Computed values

When Rb2PdBr5 in I4/mmm is calculated with HSEsol, the calculated minimum vertical gap between the valence and conduction bands is 1.13 eV, the crystallographic density D_x is 4.06 g cm⁻³ and the signed distance to the hull of all other phases (positive above) is 17 meV per atom.
When NaCsSe in P6₃/mmc is calculated with DFT (PBE), the net magnetization is 0.00 μB per atom.
When Cs5(O2)F5 in C2/m is calculated with HSE06+D3, the calculated minimum vertical gap between the valence and conduction bands is 3.70 eV, the crystallographic density D_x is 4.15 g cm⁻³ and the signed distance to the hull of all other phases (positive above) is 55 meV per atom.
We ran r2SCAN meta-GGA on V₄TiO₅ in P1̄ and found that its net magnetization is 0.00 μB per atom.
We ran r2SCAN+U on VKF₃ in Cmc2₁ and found that its E_form is -3.03 eV per atom.
We ran DFT (PBE) on AgCa₉ in Cmcm and found that its crystallographic density D_x is 1.99 g cm⁻³, its signed distance to the hull of all other phases (positive above) is 6 meV per atom, its cohesive energy (E_coh) is 2.04 eV per atom and its N(E_F) is 1.28 per eV per atom.
We ran r2SCAN+U on VLi₂O₂F in P3̄m1 and found that its net magnetization is 0.00 μB per atom.
When cubic Laves phase Mg₂Th is calculated with r2SCAN meta-GGA, the net magnetization is 0.00 μB per atom.